Simulation summary

- ordered In₀.₂₅Ga₀.₇₅As in P-43m, no. 215: r2SCAN+rVV10 formation energy -0.40 eV/atom
- MnCo in R-3m, no. 166: r²SCAN formation energy 0.03 eV/atom
- WC-type MoN in P-6m2: r²SCAN formation energy -0.41 eV/atom; vs experiment: MoN (phase not stated): formation enthalpy = -70 kJ/mol, or -0.363 eV/atom
- MnCo2Al4 in P4/mmm: r²SCAN formation energy -0.37 eV/atom
- CsBi3Se5 in Pnma: r2SCAN+rVV10 formation energy -0.68 eV/atom
- Hf₂TiC₂ in C2/m, no. 12: r²SCAN formation energy -0.87 eV/atom
- Ce₂ZrO₆ in P-3m1, no. 164: r2SCAN+rVV10 formation energy -3.74 eV/atom
- KScTe₂ in R-3m, no. 166: HSE formation energy -1.45 eV/atom
- ThTiO₄ in I4₁/amd, no. 141: HSE formation energy -3.60 eV/atom
- Ta₂V₃Si in P6₃/mmc, no. 194: revTPSS formation energy -0.39 eV/atom
- ZrNb₃C₄ in R-3m, no. 166: r²SCAN formation energy -0.74 eV/atom
- La₃Rh₄Ge₄ in Immm, no. 71: r²SCAN formation energy -0.99 eV/atom